Simulation summary

Formula  Symmetry  System  Functional  Remark  Result
AsLi2NaO4  Pmn2_1, no. 31  for T = 300 K  DFT (r2SCAN)  -  lattice thermal conductivity within one 100 nm grain (a) 5.9 W/(m K); lattice thermal conductivity within one 100 nm grain (b) 2.9 W/(m K); lattice thermal conductivity within one 100 nm grain (c) 3.7 W/(m K)
IrBiP  P21/c  -  DFT (r2SCAN)  -  highest phonon frequency 454 cm-1; mean phonon frequency 200 cm-1; Debye temperature of the mean phonon frequency 383 K; widest phonon gap 93 cm-1; zero point energy 37.2 meV/atom; isochoric specific heat at 298 K 0.157 J/(g K)
BaAu2Te2S6  P-1  -  r²SCAN+rVV10  without LO-TO splitting  top optical phonon 365 cm-1
AgSiF6  P-1  at 600 K  DFT (r2SCAN)  -  cubic forces at classical thermal displacements percent of harmonic 22; four phonon percent of heat carrying phonons scattering 35; tunnelling percent of conductivity 25
Co4S8Sn  F-43m, no. 216  -  DFT (r2SCAN)  -  strongest infrared line 299 cm-1; strongest infrared line's intensity 436 km/mol; total infrared intensity 830 km/mol; highest polar longitudinal frequency 387 cm-1
Cl3La3O6W  P6_3/m, no. 176  for T = 300 K  DFT (r2SCAN)  -  lattice thermal conductivity within one 100 nm grain (a) 1.6 W/(m K); lattice thermal conductivity within one 100 nm grain (b) 1.6 W/(m K); lattice thermal conductivity within one 100 nm grain (c) 4.0 W/(m K)
B2BaO6Pt  R-3, no. 148  -  DFT (r2SCAN)  -  static permittivity 9.0
Tb2GeB2O8  Pbcn  at 300 K  DFT (r2SCAN)  -  lattice thermal conductivity within one 100 nm grain (a) 3.9 W/(m K); lattice thermal conductivity within one 100 nm grain (b) 4.8 W/(m K); lattice thermal conductivity within one 100 nm grain (c) 2.8 W/(m K)
Bi2ClO4Yb  P4/mmm, no. 123  for T = 300 K  DFT (r2SCAN)  -  median speed (heat carriers along the best direction) 2.0 km/s; median lifetime (heat carriers along the best direction) 12 ps
Ag2O4Sr  I4_1/a, no. 88  for T = 600 K  DFT (r2SCAN)  -  lattice thermal conductivity 6.6 W/(m K); isotopically pure lattice thermal conductivity 6.6 W/(m K); lattice thermal conductivity in 100 nm grains 4.7 W/(m K); lattice thermal diffusivity 2.3 mm²/s; isochoric heat capacity 2.83 MJ/(m³ K); heat capacity weighted anharmonic linewidth percent of frequency 2.6
Ir2Sb2ScTa  Pmn2_1, no. 31  -  DFT (r2SCAN)  -  largest longitudinal e 0.40 C/m²; largest longitudinal d 2.4 pC/N; largest shear d 4.0 pC/N; size of hydrostatic d 0.3 pC/N; largest longitudinal g 12.5 mV m/N; largest thickness coupling k2 0.3 %
As3Ga4Sb  P-43m, no. 215  for T = 300 K  r²SCAN+rVV10  -  frequency below which heat is carried (50%) 51 cm-1; frequency below which heat is carried (90%) 118 cm-1